| formula | symmetry | theory | remark | E_form [eV/atom] |
|---|---|---|---|---|
| In4AlAs2P3 | Imm2 | r2SCAN+rVV10+SOC | doubtful: it includes the strain energy of another functional's geometry | -0.4 |
| Fr2BaPbF6 | R3 | HSE06 hybrid DFT | - | -3.0 |
| YGaGe2 | P4/mmm | GGA-PBEsol | - | -0.5 |
| Mn2Ga2Ge | P-3m1 | r2SCAN meta-GGA | - | -0.1 |
| Ti2CuGe | P4/mmm | r2SCAN meta-GGA | - | -0.4 |
| Sc4C2SbAs | P-6m2 | PET-OMat-S (machine-learned potential) | - | -0.8 |
| B4NP2As | Cm | r2SCAN meta-GGA | - | -0.3 |
| LiMoOsIn | F-43m | r2SCAN meta-GGA | - | 0.0 |